Relaxed structures from a DFT study of interstitial Cl at the perfect 60° dislocation in Si (Fd-3m)

They can include metastable forms and reference structures, such as a clean host or a free molecule. Learned potentials proposed many of the starting structures, and made any amorphous part.

The defect in the dipole's cell (ClSi576, charge +1), relaxed in r2SCAN:
577
Lattice="18.2425 -18.9558 -1.0481 21.6862 18.9558 0.6063 0 0 15.3992" pbc="T T T"
Si 23.798 -0.398 -0.185
Si 25.936 0.453 -0.192
Si 17.607 -2.76 -0.063
Si 19.834 -16.201 0.009
Si 22.116 -15.407 0.021
Si 20.028 -6.723 0.049
Si 22.235 -5.929 0.046
Si 15.462 -3.598 0.006
Si 22.048 -3.565 -0.039
Si 24.241 -2.741 -0.025
Si 15.549 -15.386 0.065
Si 15.66 -13.048 0.135
Si 22.267 -13.042 0.07
Si 24.538 -12.286 0.11
Si 17.86 -12.234 0.087
Si 17.888 -9.88 0.106
Si 24.563 -9.898 0.106
Si 20.095 -9.084 0.08
Si 13.492 -6.835 0.144
Si 26.757 -6.704 0.115
Si 15.631 -5.95 0.086
Si 28.396 -3.578 0.089
Si 11.296 -3.181 0.141
Cl 30.12 -2.17 0.149
Si 13.535 -9.152 0.174
Si 26.815 -9.114 0.164
Si 29.024 -5.882 0.175
Si 11.336 -9.882 0.342
Si 10.893 -0.933 0.33
Si 32.315 -2.471 0.374
Si 32.481 -0.121 0.448
Si 9.125 -6.143 0.481
Si 38.826 -0.421 0.512
Si 34.704 0.519 0.514
Si 6.912 -6.787 0.603
Si 9.142 -3.858 0.587
Si 35.028 2.828 0.732
Si 5.001 -2.747 0.754
Si 30.79 3.843 0.902
Si 33.023 6.769 0.88
Si 5.445 -0.411 0.967
Si 7.717 0.311 1.036
Si 1.171 0.413 0.973
Si 30.807 6.129 1.003
Si 8.405 2.621 1.132
Si 28.595 9.863 1.141
Si 29.063 0.898 1.151
Si 28.64 3.144 1.345
Si 10.842 3.292 1.341
Si 10.841 5.746 1.294
Si 26.438 6.809 1.336
Si 13.088 9.064 1.313
Si 26.398 9.129 1.307
Si 24.309 13.064 1.348
Si 17.675 5.913 1.433
Si 24.294 5.935 1.397
Si 13.093 6.636 1.358
Si 19.887 6.708 1.432
Si 19.839 9.071 1.401
Si 15.348 9.856 1.375
Si 22.051 9.874 1.376
Si 15.411 12.249 1.374
Si 22.104 12.233 1.395
Si 17.685 13.017 1.413
Si 24.472 15.416 1.417
Si 15.618 2.727 1.495
Si 22.301 2.75 1.542
Si 17.825 3.548 1.515
Si 24.452 3.582 1.478
Si 17.889 15.383 1.465
Si 20.163 16.191 1.476
Si 13.969 -0.456 1.674
Si 20.52 -0.411 1.726
Si 27.167 -0.293 1.743
Si 16.106 0.39 1.663
Si 22.696 0.407 1.735
Si 18.779 -15.396 1.95
Si 18.727 -3.569 1.88
Si 14.366 -2.807 1.926
Si 20.904 -2.76 1.871
Si 16.547 -16.226 1.975
Si 18.932 -13.037 2.004
Si 21.167 -12.242 1.998
Si 21.204 -9.877 2.007
Si 16.79 -9.096 2.037
Si 23.438 -9.095 2.024
Si 16.724 -6.744 2.012
Si 23.379 -6.719 1.987
Si 18.906 -5.929 1.968
Si 25.604 -5.905 2.032
Si 12.358 -3.91 2.045
Si 25.373 -3.529 1.98
Si 14.581 -12.256 2.07
Si 14.607 -9.922 2.097
Si 27.966 -9.922 2.111
Si 30.22 -6.616 2.147
Si 12.43 -6.192 2.122
Si 27.562 -2.647 2.07
Si 32.532 -5.887 2.238
Si 10.233 -9.165 2.305
Si 31.216 0.719 2.255
Si 10.225 -6.865 2.366
Si 32.797 -3.512 2.392
Si 35.11 -2.748 2.381
Si 8.126 -2.951 2.546
Si 35.566 -0.405 2.455
Si 37.825 0.39 2.467
Si 5.866 -5.966 2.551
Si 5.942 -3.64 2.648
Si 33.973 3.629 2.677
Si 10.846 -0.9 2.774
Si 31.767 2.948 2.762
Si 34.059 5.956 2.778
Si 2.209 -0.399 2.9
Si 4.494 0.405 2.937
Si 8.57 -0.67 2.957
Si 4.962 2.742 2.995
Si 29.714 6.825 2.978
Si 29.695 9.128 3.037
Si 7.306 3.464 3.06
Si 7.419 5.855 3.093
Si 27.55 6.041 3.243
Si 9.707 6.598 3.196
Si 11.96 9.902 3.218
Si 25.31 9.93 3.226
Si 12.147 2.627 3.321
Si 14.285 5.88 3.305
Si 16.52 6.691 3.345
Si 23.189 6.725 3.32
Si 16.486 9.071 3.311
Si 23.138 9.079 3.295
Si 18.725 9.857 3.326
Si 18.786 12.225 3.338
Si 25.347 12.256 3.259
Si 21.026 13.026 3.332
Si 25.553 2.792 3.418
Si 14.392 3.497 3.383
Si 21.169 3.559 3.448
Si 27.644 3.714 3.373
Si 21.005 5.916 3.364
Si 21.219 15.386 3.394
Si 23.456 16.219 3.373
Si 12.685 0.308 3.502
Si 18.986 2.75 3.462
Si 17.21 -0.421 3.63
Si 19.372 0.404 3.624
Si 23.905 -0.387 3.682
Si 26.08 0.481 3.681
Si 22.039 -3.561 3.831
Si 17.615 -2.765 3.797
Si 19.84 -16.194 3.864
Si 15.481 -15.425 3.904
Si 22.117 -15.394 3.873
Si 22.274 -13.029 3.921
Si 17.842 -12.251 3.937
Si 20.09 -9.089 3.931
Si 20.027 -6.725 3.898
Si 15.63 -5.956 3.942
Si 22.235 -5.927 3.901
Si 15.472 -3.601 3.852
Si 11.217 -3.001 3.853
Si 24.231 -2.74 3.876
Si 15.633 -13.073 3.975
Si 24.545 -12.268 3.959
Si 17.88 -9.892 3.956
Si 24.583 -9.877 3.956
Si 26.838 -9.08 4.015
Si 13.504 -6.873 4.049
Si 26.816 -6.657 3.97
Si 29.068 -5.77 4.035
Si 29.053 -3.331 3.956
Si 13.539 -9.183 4.055
Si 11.333 -9.902 4.199
Si 31.511 -2.615 4.183
Si 32.092 -0.286 4.204
Si 9.134 -6.099 4.318
Si 34.435 0.422 4.329
Si 6.922 -6.76 4.444
Si 9.135 -3.8 4.409
Si 38.845 -0.426 4.379
Si 5.026 -2.749 4.622
Si 34.939 2.746 4.567
Si 33.014 6.746 4.74
Si 1.165 0.421 4.823
Si 30.807 3.784 4.773
Si 5.548 -0.424 4.859
Si 30.801 6.082 4.863
Si 7.889 0.289 4.975
Si 8.438 2.626 4.994
Si 28.599 9.887 4.985
Si 10.847 5.75 5.15
Si 26.425 6.851 5.132
Si 26.395 9.161 5.128
Si 10.857 3.3 5.2
Si 24.296 5.938 5.24
Si 13.096 6.639 5.209
Si 13.088 9.064 5.166
Si 15.346 9.859 5.226
Si 22.051 9.874 5.229
Si 22.105 12.234 5.25
Si 15.398 12.251 5.228
Si 24.315 13.059 5.211
Si 15.606 2.728 5.342
Si 28.721 2.978 5.324
Si 24.444 3.583 5.331
Si 17.672 5.91 5.285
Si 19.885 6.706 5.285
Si 19.839 9.07 5.254
Si 17.678 13.016 5.264
Si 17.906 15.379 5.348
Si 24.487 15.414 5.284
Si 20.171 16.187 5.339
Si 22.294 2.755 5.387
Si 17.821 3.543 5.366
Si 13.835 -0.5 5.496
Si 15.999 0.38 5.497
Si 20.536 -0.411 5.558
Si 22.7 0.413 5.552
Si 18.726 -3.573 5.74
Si 20.9 -2.76 5.732
Si 27.243 -0.318 5.675
Si 16.518 -16.229 5.814
Si 18.761 -15.401 5.796
Si 21.165 -12.241 5.848
Si 23.399 -6.707 5.835
Si 18.912 -5.931 5.82
Si 12.282 -3.741 5.807
Si 25.517 -3.51 5.791
Si 14.363 -2.809 5.762
Si 27.773 -2.638 5.846
Si 18.926 -13.041 5.853
Si 14.593 -12.275 5.925
Si 21.209 -9.874 5.856
Si 16.792 -9.097 5.888
Si 23.447 -9.087 5.873
Si 16.732 -6.743 5.863
Si 12.38 -6.065 5.937
Si 25.633 -5.892 5.875
Si 14.623 -9.951 5.956
Si 27.97 -9.915 5.959
Si 30.224 -6.612 5.984
Si 10.235 -9.146 6.146
Si 32.515 -5.866 6.087
Si 32.641 -3.475 6.122
Si 10.216 -6.843 6.206
Si 35.001 -2.749 6.188
Si 31.378 0.657 6.221
Si 35.483 -0.414 6.251
Si 37.772 0.389 6.288
Si 5.885 -5.962 6.407
Si 8.192 -2.951 6.417
Si 29.096 0.875 6.402
Si 5.992 -3.632 6.51
Si 34.005 3.625 6.538
Si 31.818 2.938 6.637
Si 34.073 5.951 6.632
Si 2.193 -0.395 6.733
Si 4.457 0.417 6.748
Si 4.963 2.749 6.837
Si 29.707 6.845 6.816
Si 8.777 -0.728 6.913
Si 7.307 3.481 6.901
Si 7.42 5.867 6.938
Si 29.699 9.145 6.877
Si 9.708 6.607 7.045
Si 27.576 3.886 7.135
Si 27.503 6.168 7.06
Si 23.145 9.078 7.145
Si 11.959 9.909 7.069
Si 25.329 9.903 7.087
Si 25.368 12.24 7.115
Si 12.15 2.596 7.18
Si 14.389 3.487 7.237
Si 14.281 5.873 7.157
Si 21.013 5.915 7.214
Si 16.515 6.689 7.196
Si 23.199 6.725 7.17
Si 16.481 9.069 7.161
Si 18.72 9.855 7.177
Si 18.776 12.223 7.189
Si 21.018 13.023 7.183
Si 23.445 16.223 7.22
Si 18.988 2.75 7.311
Si 25.56 2.792 7.255
Si 21.173 3.556 7.301
Si 21.214 15.381 7.251
Si 17.206 -0.416 7.444
Si 12.749 0.282 7.426
Si 23.814 -0.4 7.515
Si 19.382 0.404 7.451
Si 25.956 0.441 7.506
Si 17.592 -2.76 7.637
Si 19.833 -16.199 7.708
Si 22.117 -15.401 7.721
Si 20.033 -6.724 7.748
Si 22.243 -5.926 7.746
Si 15.451 -3.598 7.706
Si 22.085 -3.561 7.662
Si 24.296 -2.738 7.68
Si 15.489 -15.43 7.766
Si 15.637 -13.08 7.834
Si 22.275 -13.033 7.77
Si 24.548 -12.27 7.81
Si 17.842 -12.25 7.787
Si 17.883 -9.891 7.805
Si 24.588 -9.875 7.806
Si 20.093 -9.087 7.78
Si 13.489 -6.835 7.843
Si 26.833 -6.648 7.818
Si 15.627 -5.95 7.785
Si 29.088 -3.303 7.836
Si 11.296 -3.182 7.84
Si 13.533 -9.153 7.874
Si 26.844 -9.073 7.865
Si 29.087 -5.755 7.883
Si 11.335 -9.882 8.042
Si 10.894 -0.933 8.03
Si 31.54 -2.627 8.055
Si 32.24 -0.321 8.143
Si 9.125 -6.143 8.181
Si 38.815 -0.424 8.211
Si 34.517 0.401 8.215
Si 6.913 -6.788 8.303
Si 9.142 -3.857 8.286
Si 34.956 2.736 8.429
Si 5.011 -2.748 8.453
Si 30.796 3.839 8.598
Si 33.023 6.769 8.579
Si 5.453 -0.412 8.666
Si 7.722 0.311 8.735
Si 1.164 0.413 8.672
Si 30.809 6.125 8.701
Si 8.408 2.621 8.832
Si 28.596 9.862 8.84
Si 29.049 0.907 8.85
Si 28.642 3.155 9.039
Si 10.844 3.293 9.041
Si 10.842 5.746 8.994
Si 26.439 6.809 9.039
Si 13.086 9.063 9.012
Si 26.399 9.128 9.009
Si 24.311 13.061 9.047
Si 17.675 5.914 9.132
Si 24.295 5.932 9.095
Si 13.093 6.637 9.058
Si 19.887 6.707 9.131
Si 19.839 9.07 9.1
Si 15.342 9.867 9.073
Si 22.052 9.871 9.075
Si 22.105 12.229 9.093
Si 15.39 12.263 9.072
Si 17.668 13.023 9.112
Si 24.485 15.412 9.115
Si 15.616 2.728 9.194
Si 22.303 2.75 9.24
Si 17.824 3.549 9.214
Si 24.456 3.579 9.175
Si 17.84 15.392 9.162
Si 20.133 16.19 9.175
Si 13.968 -0.455 9.374
Si 20.522 -0.41 9.421
Si 16.105 0.391 9.361
Si 22.699 0.408 9.428
Si 20.896 -2.761 9.548
Si 27.18 -0.291 9.456
Si 18.767 -15.398 9.644
Si 18.72 -3.571 9.568
Si 25.52 -3.5 9.636
Si 14.361 -2.806 9.627
Si 16.531 -16.234 9.668
Si 18.93 -13.038 9.7
Si 21.168 -12.238 9.695
Si 21.212 -9.871 9.704
Si 16.786 -9.099 9.734
Si 23.449 -9.082 9.719
Si 16.722 -6.747 9.709
Si 23.403 -6.703 9.681
Si 18.903 -5.93 9.662
Si 25.637 -5.884 9.715
Si 12.354 -3.911 9.746
Si 27.769 -2.606 9.698
Si 14.575 -12.262 9.767
Si 14.604 -9.926 9.794
Si 27.97 -9.92 9.808
Si 30.225 -6.619 9.83
Si 12.428 -6.192 9.821
Si 32.516 -5.875 9.947
Si 10.231 -9.164 10.004
Si 32.641 -3.488 9.996
Si 31.177 0.712 9.966
Si 10.224 -6.865 10.066
Si 35.002 -2.755 10.051
Si 35.521 -0.425 10.134
Si 8.129 -2.952 10.247
Si 37.791 0.384 10.152
Si 5.867 -5.967 10.251
Si 5.947 -3.641 10.348
Si 33.961 3.616 10.37
Si 10.848 -0.9 10.475
Si 31.757 2.936 10.464
Si 34.055 5.946 10.475
Si 2.216 -0.4 10.591
Si 4.498 0.405 10.632
Si 8.572 -0.67 10.657
Si 4.965 2.743 10.691
Si 29.714 6.823 10.676
Si 29.695 9.126 10.737
Si 7.307 3.466 10.757
Si 7.421 5.857 10.79
Si 27.551 6.036 10.945
Si 9.708 6.6 10.895
Si 11.959 9.903 10.918
Si 25.311 9.928 10.927
Si 12.148 2.627 11.021
Si 14.285 5.88 11.004
Si 16.519 6.693 11.043
Si 23.19 6.724 11.018
Si 16.484 9.073 11.005
Si 23.139 9.077 10.994
Si 18.724 9.857 11.023
Si 18.781 12.224 11.029
Si 25.349 12.254 10.959
Si 21.024 13.025 11.027
Si 25.554 2.793 11.119
Si 14.393 3.497 11.083
Si 21.169 3.558 11.146
Si 27.648 3.708 11.074
Si 21.005 5.916 11.062
Si 21.227 15.384 11.072
Si 23.463 16.218 11.062
Si 12.686 0.308 11.203
Si 18.986 2.75 11.16
Si 17.21 -0.422 11.327
Si 19.372 0.403 11.319
Si 23.902 -0.386 11.375
Si 26.077 0.482 11.382
Si 15.472 -3.602 11.549
Si 22.037 -3.564 11.487
Si 17.615 -2.766 11.489
Si 24.228 -2.743 11.484
Si 19.84 -16.194 11.554
Si 15.478 -15.427 11.6
Si 22.118 -15.394 11.567
Si 22.274 -13.029 11.616
Si 17.84 -12.252 11.633
Si 20.088 -9.09 11.626
Si 20.026 -6.727 11.591
Si 15.629 -5.956 11.64
Si 22.233 -5.929 11.585
Si 11.218 -3 11.556
Si 15.631 -13.074 11.671
Si 24.545 -12.268 11.655
Si 17.879 -9.893 11.652
Si 24.583 -9.877 11.652
Si 26.839 -9.08 11.711
Si 13.504 -6.874 11.748
Si 26.818 -6.658 11.662
Si 29.071 -5.77 11.721
Si 29.054 -3.329 11.695
Si 13.538 -9.184 11.752
Si 11.332 -9.904 11.896
Si 31.517 -2.617 11.916
Si 32.088 -0.286 11.909
Si 9.134 -6.098 12.018
Si 34.434 0.419 12.025
Si 6.922 -6.76 12.145
Si 9.135 -3.8 12.112
Si 38.849 -0.427 12.05
Si 5.026 -2.749 12.319
Si 34.935 2.745 12.262
Si 33.012 6.744 12.435
Si 1.167 0.421 12.508
Si 30.803 3.781 12.473
Si 5.548 -0.424 12.556
Si 30.799 6.08 12.563
Si 7.889 0.289 12.674
Si 8.438 2.626 12.692
Si 28.599 9.887 12.684
Si 10.847 5.75 12.848
Si 26.426 6.848 12.834
Si 26.395 9.16 12.829
Si 10.858 3.3 12.899
Si 24.295 5.941 12.939
Si 13.097 6.638 12.909
Si 13.089 9.062 12.861
Si 15.347 9.858 12.923
Si 22.051 9.874 12.926
Si 15.401 12.25 12.918
Si 22.105 12.234 12.944
Si 24.315 13.06 12.908
Si 15.607 2.727 13.041
Si 28.722 2.958 13.028
Si 24.441 3.587 13.028
Si 17.672 5.91 12.983
Si 19.885 6.705 12.984
Si 19.838 9.07 12.95
Si 17.681 13.014 12.959
Si 17.914 15.377 12.974
Si 24.487 15.414 12.978
Si 20.177 16.186 13.005
Si 22.293 2.755 13.084
Si 17.821 3.542 13.064
Si 13.837 -0.501 13.196
Si 16.001 0.379 13.196
Si 22.695 0.412 13.246
Si 20.532 -0.412 13.253
Si 18.731 -3.573 13.428
Si 25.359 -3.546 13.432
Si 20.907 -2.761 13.408
Si 27.549 -2.687 13.442
Si 27.221 -0.32 13.388
Si 16.535 -16.222 13.504
Si 18.772 -15.399 13.489
Si 18.928 -13.04 13.549
Si 21.165 -12.246 13.545
Si 23.371 -6.727 13.528
Si 18.914 -5.93 13.514
Si 12.286 -3.742 13.508
Si 14.368 -2.81 13.462
Si 14.597 -12.271 13.622
Si 21.2 -9.881 13.553
Si 16.795 -9.095 13.585
Si 23.434 -9.102 13.568
Si 16.733 -6.741 13.56
Si 12.381 -6.066 13.637
Si 25.595 -5.917 13.553
Si 14.624 -9.947 13.654
Si 27.968 -9.916 13.656
Si 30.228 -6.609 13.663
Si 32.814 -3.5 13.74
Si 10.236 -9.147 13.845
Si 32.54 -5.879 13.797
Si 10.216 -6.844 13.905
Si 35.125 -2.746 13.855
Si 35.538 -0.396 13.928
Si 31.405 0.667 13.927
Si 37.812 0.394 13.972
Si 5.883 -5.961 14.107
Si 8.188 -2.951 14.119
Si 29.109 0.854 14.107
Si 5.987 -3.631 14.211
Si 34.013 3.636 14.235
Si 31.822 2.953 14.343
Si 34.074 5.96 14.328
Si 2.188 -0.394 14.425
Si 4.454 0.417 14.444
Si 4.961 2.748 14.534
Si 29.706 6.845 14.516
Si 8.774 -0.727 14.614
Si 7.306 3.48 14.598
Si 7.418 5.866 14.635
Si 29.698 9.145 14.577
Si 9.708 6.606 14.744
Si 27.578 3.875 14.836
Si 27.504 6.16 14.759
Si 23.143 9.081 14.845
Si 11.964 9.907 14.767
Si 25.328 9.905 14.786
Si 25.366 12.242 14.814
Si 12.15 2.595 14.88
Si 14.39 3.486 14.937
Si 14.281 5.872 14.857
Si 21.013 5.915 14.913
Si 16.516 6.687 14.895
Si 23.198 6.727 14.87
Si 16.483 9.066 14.857
Si 18.722 9.855 14.875
Si 18.783 12.222 14.883
Si 21.021 13.023 14.879
Si 21.21 15.383 14.933
Si 23.441 16.224 14.911
Si 18.989 2.749 15.01
Si 25.553 2.801 14.955
Si 21.173 3.555 15
Si 17.208 -0.418 15.144
Si 12.749 0.281 15.125
Si 19.383 0.401 15.151
